First-principles data

- Hf adatom at a close-packed Ta(110) step: transition-state theory on RPBE with PBEsol's prefactor (remark: the same calculation in r2SCAN+rVV10 missed its lab check on barriers) rate per path of descending the step by a hop (25 °C) 5.7e-14 s⁻¹, rate per path of descending the step by a hop (100 °C) 7.5e-09 s⁻¹, rate per path of descending the step by a hop (250 °C) 0.0051 s⁻¹, rate per path of descending the step by a hop (400 °C) 8.8 s⁻¹
- single Pd atom adsorbed at the B step edge (triangular microfacet) of Pt(111): transition-state theory on r²SCAN+rVV10 with PBEsol's prefactor (remark: this method missed its lab check on barriers; the slab's magnetism may be an artefact) rate per path of descending the step by a hop (25 °C) 18 s⁻¹, rate per path of descending the step by a hop (100 °C) 3100 s⁻¹, rate per path of descending the step by a hop (250 °C) 1.1e+06 s⁻¹, rate per path of descending the step by a hop (400 °C) 2.8e+07 s⁻¹